{"compound": "Ti3Pt", "space_group": "Pm-3n", "system": "Ca substituting for Ti, 1 in 24", "method": "GGA-PBEsol", "energy of substitution [eV]": 2.7}
{"compound": "aluminum vanadate (AlVO₄)", "space_group": "#216", "system": "Ge_V, 1 in every 4 substituted", "method": "GGA-PBEsol", "energy of substitution [eV]": 5.2}